LDA gives a neutral In interstitial in In2GaAlAs4 [I-42m] (40-atom cell, from the pure elements) (remark: doubtful: it includes the strain energy of another functional's geometry) an E_form of 2.00 eV.